Crystal  Symmetry  System  Functional  Remark  Result
Nb10Si6C  P-31m  neutral Nb vacancy (site 2 of 3), 34-atom cell, from the pure elements  r²SCAN  -  formation energy E_f 1.87 eV
Ru2Co2NiAl5  -  (11-20) film, about 8 Å thick (on the ordered crystal's own axes)  GGA-PBEsol  -  WF 4.88 eV
triclinic As₂GeIn₇N₆  P1, #1  closely spaced dopants  GGA-PBEsol  doubtful  defect–defect interaction energy (negative if attractive) -0.152 eV
monoclinic Ag₃Au₂Pd₂ (001) surface  C2/m, #12  12.5 Å thick layer  EAM (force field)  -  specific surface energy 1.17 J/m²
rhombohedral yttrium oxychloride  -  S incorporated on the Cl sublattice (S(Cl)), on 1 of 8 sublattice sites  rVV10  -  substitutional energy 3.23 eV
tetragonal calcium thioaluminate  I422, #97  K incorporated on the Ca sublattice (K(Ca)), on 1 of 4 sublattice sites  PET-OMat-S (machine-learned potential)  -  substitutional energy 1.92 eV
PtNi3Si2  P4mm  Ge substituting for Si (next to 5 Ni and 4 Pt), 1 in 8  GGA-PBEsol  -  D(E) averaged from about 0.4 eV below to about 0.4 eV above EF 0.255 states/eV per atom
orthorhombic Bi₂MgSr₂  Cmc2₁, #36  -  TM  -  average electron effective mass 0.07 m₀